r²SCAN predicts that a barium atom occupying a tungsten lattice site (BaW) in hexagonal WAl5 (P6322) (1 in every 8 substituted) has a substitution energy of 6.26 eV. AM05 gives a bismuth atom occupying an antimony lattice site (BiSb) (site 3 of 5) in trigonal In2Ga4AsSb5 (P3m1) (1 in every 15 substituted) (remark: doubtful: it includes the strain energy of another functional's geometry) a substitution energy of 0.45 eV. GGA-PBEsol gives a platinum atom occupying a manganese lattice site (PtMn) in cubic MnGa4 (Im-3m) (1 in every 8 substituted) (remark: doubtful) a substitution energy of 1.05 eV. AM05 predicts that I substituting for S (site 2 of 3) in Pb6S5Se (P-3m1) (1 in 15) (remark: doubtful: it includes the strain energy of another functional's geometry) has a substitution energy of 0.69 eV. rVV10 gives a niobium atom occupying a molybdenum lattice site (NbMo) in hexagonal W3MoSe4Te4 (P-6m2) (1 in every 4 substituted) a substitution energy of -0.88 eV. GAM predicts that a boron atom occupying a nitrogen lattice site (BN) (site 3 of 3) in trigonal Ti6CN5 (P-3m1) (1 in every 20 substituted) (remark: doubtful: it includes the strain energy of another functional's geometry) has a substitution energy of 1.53 eV. HSE06 gives Se substituting for B (site 3 of 3) in hP12-WB2 (P63/mmc) (1 in 32) a substitution energy of 4.80 eV. r²SCAN predicts that As substituting for In in L12 Pt3In (Pm-3m) (1 in 8) has a substitution energy of 1.59 eV.